Simulation summary

Q: What does PBEsol on HSE06 geometries give for the N–Nb complex (N_{O}–Nb_{Hf}) in monoclinic HfO₂ (P2₁/c) (charge -1, spin 1/2, on the O site with 4 Hf at a mean 2.20 Å, about C1 symmetry, nucleus: O with 3 Hf at 2.13 to 2.25 Å and 1 Nb at 2.17 Å, 2.17 Å from the atom with the most spin) (remark: the sign means little, as η is near 1)?
A: The quadrupole coupling eQVzz/h of ¹⁷O is -1.23 MHz.

Task: estimate the r2SCAN on HSE06 geometries result for Ru incorporated on the Al sublattice (Ru_{Al}) in alpha-Al₂O₃ (charge 0, spin 1/2, about C3 symmetry, nucleus: O with 3 Al at 1.85 to 2.02 Å and 1 Ru at 2.03 Å, 2.03 Å from the atom with the most spin, mean of 3 alike).
Answer: quadrupole coupling eQVzz/h of ¹⁷O 2.83 MHz and net spin on the atom (in its Voronoi cell) 0.022 electrons